Formula; Case; Method; Result
Ni(CH2CHCH2)Cp adsorbed on Ni/Si-terminated NiSi(111) precovered with 4.3 I per nm²; simulation cell of 1.16 nm² in the surface plane; rev-vdW-DF2; "shortest bond from adsorbate C to surface Si 1.91 Å; longest Ni-C bond length within the adsorbate 2.16 Å; longest C-C bond length within the adsorbate 1.50 Å"
CH2CCH adsorbed on tetragonal MoSi2(110) with mixed Mo/Si termination; -; rev-vdW-DF2; "shortest bond from adsorbate C to surface Si 1.85 Å; shortest bond from adsorbate C to surface Mo 2.24 Å; longest C-H bond length within the adsorbate 1.10 Å; C-C bond length within the adsorbate 1.42 Å"
cyclo[CH2CH2CH2CH2CH] adsorbed on Si-terminated Mo5Si3(110); -; rev-vdW-DF2; "shortest bond from adsorbate C to surface Si 1.93 Å; longest C-C bond length within the adsorbate 1.56 Å"
CHC(C)NH2 adsorbed on Co/Si-terminated CoSi2(110); -; rev-vdW-DF2; "shortest bond from adsorbate C to surface Si 1.85 Å; shortest bond from adsorbate C to surface Co 1.87 Å; longest C-C bond length within the adsorbate 1.47 Å; C-H bond length within the adsorbate 1.10 Å; C-N bond length within the adsorbate 1.36 Å; longest N-H bond length within the adsorbate 1.02 Å"
CoCp2 adsorbed on Co/Si-terminated CoSi(100) precovered with 14.1 Si per nm²; simulation cell of 1.56 nm² in the surface plane; rev-vdW-DF2; "shortest bond from adsorbate C to surface Si 1.99 Å; longest Co-C bond length within the adsorbate 2.10 Å; longest C-C bond length within the adsorbate 1.51 Å"